DFT results

With r2SCAN meta-GGA, we obtain for SrI2 (Pnma) a rutile-phase energy relative to the reference structure of 20 meV/atom. Calculations on fluorite-type SrBr₂ with r2SCAN meta-GGA yield a rutile-phase energy relative to the reference structure of 18 meV/atom.